{"formula": "monoclinic HfO2", "case": "oxygen vacancy defect neighboring niobium at the hafnium position (v(O)–Nb(Hf)), O site in a shell of 4 Hf, mean radius 2.20 Å, charge states +1 and 0 with net moments of 0 μB and 1 μB respectively", "xc": "HISS", "remark": "such values missed their lab check", "E_em for electron capture at q = +1 (vertical, if radiative) [eV]": 1.35, "vertical defect-to-conduction-band transition energy, initial charge 0 [eV]": 3.10}
{"formula": "indium zinc oxide (amorphous, 1 In per 2 Zn)", "case": "Zn atom (bonded to 4 O; 3.30 Å from the defect) at an O vacancy (charge 0; the missing O was bonded to 2 In and 3 Zn; nearest metals Zn at 2.0 Å, In at 2.0 Å, Zn at 2.1 Å, In at 2.2 Å and Zn at 2.5 Å)", "xc": "r²SCAN", "remark": "such values missed their lab check; a learned potential made the glass; it may ionize in a larger cell", "⁶⁷Zn quadrupole coupling constant (C_Q) [MHz]": -21.7, "asymmetry parameter of the nuclear quadrupole interaction": 0.56}
{"formula": "a shorted capacitor of tetragonal (P4mm) BaTiO3 (001) between RuO2-ended SrRuO3(001) electrodes", "case": "25 cation planes thick, ending in BaO, cubic perovskite SrRuO3 strained to fit the film, abrupt single-domain model, planes counted from the interface that the polarization points away from", "xc": "r²SCAN+rVV10", "remark": "not checked against measurements", "layer-averaged cation Bader charge (cation layer 1) [e]": 1.57, "layer-averaged cation Bader charge (cation layer 2) [e]": 2.29, "layer-averaged cation Bader charge (cation layer 3) [e]": 1.56, "layer-averaged cation Bader charge (cation layer 4) [e]": 2.30, "layer-averaged cation Bader charge (cation layer 5) [e]": 1.56, "layer-averaged cation Bader charge (cation layer 6) [e]": 2.30}
{"formula": "Al(CH3)Br(a) → AlBr(a) + CH3(a) on the molybdenum (321) surface", "xc": "rev-vdW-DF2", "remark": "this method puts whole depositions too far uphill", "reaction energy E_rxn, non-interacting separate adsorbates [eV]": -0.90}
{"formula": "bare (111)-oriented iridium surface", "case": "I atom (bonded to Hf, and to 3 Ir of the surface) of intact adsorbed HfI4, θ = 0.98 nm⁻²", "xc": "RPBE ΔSCF on r²SCAN+rVV10 geometries", "remark": "its lab check passed, but had no case like this; partly dissociated, with a bond stretched by over 18%; at best metastable, as a reacted form is lower", "I 3d5/2 XPS peak position on a Fermi-referenced binding-energy scale calibrated with one measured line [eV]": 620.03}
{"formula": "Ni", "sg": "Fm-3m, #225", "case": "H–vacancy complex, ferromagnetic phase, 5 Ni in the first coordination shell of H", "xc": "PBEsol on rescaled RPBE geometries", "vacancy trapping energy of interstitial hydrogen neglecting zero-point energy (positive when trapping is favorable) [eV]": 0.27, "vacancy trapping energy of interstitial hydrogen (ZPE from RPBE, positive if trapping is favorable) [eV]": 0.28}
{"formula": "bixbyite In2O3", "case": "interstitial silver (Ag(i))", "xc": "DD-RSH-CAM", "remark": "a lower state may be missing; this method missed its lab check on levels", "ZPL of the conduction-band-to-defect transition (initial charge state +2) [eV]": 2.48, "relaxation energy for electron capture in charge state +2 [eV]": 0.97, "⟨ħω⟩ (e⁻ capture, initial q = +2) [meV]": 60, "lower bound on the Huang–Rhys factor S for electron capture in charge state +2": 16.2, "classical barrier for nonradiative electron capture in the +2 charge state [eV]": 0.60, "photoluminescence peak energy for radiative recombination of a conduction-band electron with the defect in charge state +2 [eV]": 1.52}
{"formula": "O vacancy in Mo(110)/m-HfO2(010)/Mo(110)", "case": "d = 1.6 Å from the electrode's outermost plane, interface 1, 2 Hf + 2 Mo coordination, 9.4×10¹³ cm^-2", "xc": "LAK", "remark": "one site in one model; not checked against measurements", "formation energy at the metal gate Fermi level, chemical potential from O2 molecules [eV]": 4.64, "scavenging energy for moving this site's O to an interstitial site inside the electrode (negative = favourable) [eV]": 4.03, "O transfer energy from this site to the nearer interface (negative = favourable) [eV]": 0.00}
{"formula": "surface step HF(ads) → F(ads) + H(ads) on C54-phase TiSi2(111) with Si termination", "xc": "rev-vdW-DF2", "length of the breaking F-H bond in the transition state [Å]": 1.25, "imaginary frequency of the transition state (magnitude, rigid slab) [1/cm]": 768, "net Bader charge of the adsorbate at the transition state [e]": -0.59, "ZPE correction to E_a,fwd [eV]": -0.12}
{"formula": "CH2F2/a-Al2O3 with 7.2 surface OH groups per nm²", "case": "0.90 intact molecules per nm²", "xc": "rev-vdW-DF2//r²SCAN+rVV10", "remark": "not checked against measurements; one small patch, and a learned potential made the glass; the surface is metastable, as it has a lower form", "binding energy to the surface (negative if bound) [eV]": -0.47}
{"formula": "gallium zinc oxide (amorphous, 1 Ga per 2 Zn)", "case": "Zn atom (neighbours O at 1.84, 1.87 and 2.07 Å; nearest metal Zn at 2.81 Å; 2.16 Å from the defect) at an O vacancy (charge +1; the missing O was bonded to 1 Ga and 3 Zn; nearest metals Ga at 2.0 Å, Zn at 2.2 Å, Zn at 2.3 Å, Zn at 2.7 Å and Zn at 3.3 Å)", "xc": "r²SCAN", "remark": "not checked against measurements; a learned potential made the glass; the isotropic part lacks core polarization; this form is never the stable one in HSE06", "isotropic part of the ⁶⁷Zn hyperfine interaction [MHz]": 4.1, "⁶⁷Zn hyperfine coupling A_xx (smallest-magnitude principal value) [MHz]": 0.7, "⁶⁷Zn hyperfine principal value (intermediate in magnitude) [MHz]": 3.8, "zinc-67 principal hyperfine parameter A of largest magnitude [MHz]": 7.7}
{"formula": "gas-phase ligand exchange Rh(C2H4)2Cp + Al(CH3)3 → Rh(C2H4)2(CH3) + Al(CH3)2Cp", "xc": "PW6B95-D3(BJ)//ωB97X-D3(BJ)", "remark": "not checked against measurements", "relative enthalpy ΔH of the singlet TS in step 1 of 2 at 298 K (separated reactants as zero) [kJ mol⁻¹]": 62.1}
{"formula": "non-crystalline InGaZnO4", "case": "O atom (bonded to 2 Ga and 1 Zn; 2.57 Å from the defect) at interstitial H (charge -1; as a hydroxyl; nearest metals Zn at 2.3 Å, Zn at 2.5 Å, Ga at 2.6 Å, Zn at 2.6 Å and Ga at 2.7 Å)", "xc": "r²SCAN", "remark": "not checked against measurements; a learned potential made the glass; metals trap two of the electrons, and in HSE06 such forms are almost never as stable as charge +1; without the cell's charged background, about 0.2 eV higher per unit of positive charge; with the core hole its sign may differ", "initial-state O 1s core-level binding energy shift relative to the O average in the defect-free film [eV]": 0.40, "initial-state ΔBE(O 1s) vs. the same atom without the defect [eV]": 0.29}
{"formula": "homogeneous gas reaction RuO4 + CH3OH → RuO2(OHCH2O)(OH) (addition route)", "xc": "CCSD(T)//ωB97X-D3(BJ)", "remark": "not checked against measurements", "ΔH of reaction at 298 K [kJ mol⁻¹]": -167.6}
{"formula": "amorphous SiO2 surface bearing 4.1 OH groups per nm²", "case": "reaction O-H* + Hf(NEtMe)4 → O-Hf(NEtMe)3* + HNEtMe (Hf(NEtMe)4 = tetrakis(ethylmethylamido)hafnium) at a full inhibitor layer of acetic acid (bound by AcOH + OH* → C2H3O2* + H2O; 3.4 per nm²), 1.45 nm² surface unit cell", "xc": "optB88-vdW//r²SCAN+rVV10", "remark": "not checked against measurements; from a constrained structure, not a true saddle; one patch of a glass that a learned potential made; the slab has a lower form", "ΔE_TS (vs. separated reactants) [eV]": -0.72, "surface reaction barrier starting from the adsorbed state [eV]": 0.58}
{"formula": "HfN", "sg": "Fm-3m", "case": "Pt migration by the vacancy mechanism, on N's site, paired with a vacancy of N", "xc": "PBEsol on r²SCAN geometries", "remark": "the same calculation in r2SCAN missed its lab check", "Q at fixed vacancy concentration [eV]": 3.42}
{"formula": "an isolated pair of neutral Te and Hf atoms", "case": "lowest electronic state found, classical scattering by the repulsive part of the potential, Te striking Hf at rest, by laboratory energy", "xc": "scalar-relativistic r²SCAN", "remark": "not checked against measurements", "S_n at 171 eV [eV Å²]": 476, "S_n at 514 eV [eV Å²]": 914, "S_n at 1715 eV [eV Å²]": 1720, "S_n at 5145 eV [eV Å²]": 2910}
{"formula": "gaseous Si(nBu)Cl3", "case": "name: butyltrichlorosilane", "xc": "ωB97M-V//ωB97X-D3(BJ)", "C 2p AO contribution to the ionized MO (vertical ionization) [%]": 57, "Cl 3p AO contribution to the ionized MO (vertical ionization) [%]": 29, "H 1s AO contribution to the ionized MO (vertical ionization) [%]": 6, "hole-orbital RMS radius (vertical ionisation) [Å]": 2.5}
{"formula": "bare (111)-oriented rhodium surface", "case": "C atom (bonded to H and 2 C, and to Rh of the surface) of intact adsorbed hexafluoroacetylacetone (enol), θ = 1.01 nm⁻²", "xc": "RPBE ΔSCF on r²SCAN+rVV10 geometries", "remark": "not checked against measurements", "core-level C 1s binding-energy shift (relative to C bonded to H and 2 C in gaseous Hhfac, after adding the adsorbate-free surface's work function) [eV]": -2.24}
{"formula": "amorphous Ga2O3", "case": "O atom (bonded to 3 Ga; 3.15 Å from the defect) at interstitial H (charge -1; as a hydroxyl; nearest metals Ga at 2.5 Å, Ga at 2.5 Å, Ga at 2.8 Å, Ga at 3.0 Å and Ga at 3.0 Å)", "xc": "r²SCAN", "remark": "not checked against measurements; a learned potential made the glass; metals trap two of the electrons, and in HSE06 such forms are almost never as stable as charge +1; includes a lasting rearrangement of the glass; without the cell's charged background, about 0.2 eV higher per unit of positive charge; with the core hole its sign may differ", "initial-state O 1s core-level binding energy shift relative to the O average in the defect-free film [eV]": 0.60, "initial-state ΔBE(O 1s) vs. the same atom without the defect [eV]": 0.34}
{"formula": "gas-phase reaction BMe2(NMe2) → BHMe2 + MeN=CH2", "xc": "CCSD(T)//PBE0-D3(BJ)", "remark": "not checked against measurements", "enthalpy change of the reaction at 298 K [kJ mol⁻¹]": 226.4}
{"formula": "SiC", "sg": "F-43m, #216", "case": "vacancy Frank partial, b = 1/3⟨111⟩, ξ = ⟨110⟩, SF plane (111), best core geometry from the search, dipole configuration under periodic boundary conditions, core spacing 13 Å", "xc": "r²SCAN", "remark": "not checked against measurements; the cell has little or no gap, so it may not be converged; a split core, whose energy depends on the cell", "E_c at r_0 = b, C/Si core average [eV/Å]": 1.902, "total energy per unit length of dislocation line, E_core + E_el + E_SF, C/Si core average [eV/Å]": 2.354}
{"formula": "an antiparallel bilayer of HfSe2 in AbC AcB stacking", "case": "at -2% biaxial strain, sites lettered from the bottom, anions in capitals", "xc": "rev-vdW-DF2", "remark": "not checked against measurements; rough, as the gap is nearly or fully closed", "E_VBM − E_vac (top side) [eV]": -5.350, "CBM energy referenced to the top-surface vacuum level [eV]": -5.228}
{"formula": "cleavage of surface-bound AlI into adsorbed Al and I atoms on the Al-terminated (110) facet of Al3Ta", "xc": "rev-vdW-DF2", "remark": "this method missed its lab check; the surface itself rearranges; the saddle has no imaginary mode on a rigid slab", "forward activation barrier from the adsorbed reactant [eV]": 0.11}